Calculations on the (0001) surface of 4H-SnS2 (P63mc) (ending in S over Sn, from the bulk band edges) with r2SCAN+rVV10 yield an ionization potential (IP) of 7.0 eV. In the lab, SnS2 (P-3m1) shows an ionisation energy of 6.44 eV (single crystal, 300 K, slight surface contamination, possible band bending, XPS).

With DFT-r2SCAN, we obtain for a neutral S vacancy defect (v_S) in Ag3AsS4 (I-42m, no. 121) (at the S-rich extreme) an E_f (unrelaxed) of 1.44 eV and a total magnetic moment change ΔM of 0.0 μ_B.